The N interstitial (Nᵢ) in 4H-SiC (4H polytype, charge 0, spin 1/2, about Cs symmetry, nucleus: C with 4 Si at 1.85 to 1.90 Å, 2.78 Å from the atom with the most spin, mean of 4 alike) was studied in HSE06, where its isotropic HFCC for ¹³C equals 16.9 MHz, its anisotropic ¹³C HFC A_aniso (A∥ = A_iso + 2A_aniso) equals 2.68 MHz, its integrated spin magnetization in the atom's Voronoi volume equals 0.025 electrons, its integrated s spin density inside the atomic PAW sphere equals 0.003 electrons and its p contribution to the site's PAW-sphere spin magnetisation equals 0.012 electrons.